Calculated properties

1. gaseous BH3(AsH3)⁺, doublet, cation of: (arsine)trihydridoboron: ωB97X-D3(BJ) largest H-B-H angle 119 degrees